| crystal | space group | theory | remark | mixing enthalpy with respect to C2/m CdSn₂O₂Br₂ and C2/m CdGe₂O₂Br₂ [meV atom⁻¹] |
|---|---|---|---|---|
| CdSnGeO₂Br₂ | Cm | DFT (LDA) | doubtful: the cell and its end members may not have kept one structure | 3.226 |